Calculated properties

Task: estimate the mBJ result for CdLuAsS in #160.
Answer: hole mass (harmonic mean over directions) 1.477 m_e

Q: What does DFT-r2SCAN give for SnHgTeSe in #8?
A: The hole mass (harmonic mean over directions) is 0.613 m_e.

Task: estimate the r²SCAN+D3(BJ) result for Rb3KH4 in #65 (remark: doubtful).
Answer: hole mass (harmonic mean over directions) 0.993 m_e

Task: estimate the DFT-PBEsol result for CaSn2Se3 in #164 (remark: doubtful: the gap is so narrow that the bands may be inverted).
Answer: hole mass (harmonic mean over directions) 0.152 m_e

Task: estimate the DFT-PBEsol result for HgZn3Te3S in Cm (remark: doubtful: the gap is so narrow that the bands may be inverted).
Answer: hole mass (harmonic mean over directions) 0.140 m_e

Q: What does DFT-PBEsol give for GaSbSSe3 in #1?
A: The hole mass (harmonic mean over directions) is 0.332 m_e, the shear modulus (Hill average) is 6.98 GPa, the Young's modulus (Hill average) is 17.87 GPa, the Poisson's ratio (Hill average) is 0.281 and the longitudinal speed of sound in a polycrystal is 2.205 km/s.

Task: estimate the DFT-r2SCAN result for KGeP in R3m.
Answer: hole mass (harmonic mean over directions) 0.410 m_e

Q: What does DFT-r2SCAN give for InBN2 in P-4m2?
A: The hole mass (harmonic mean over directions) is 0.345 m_e.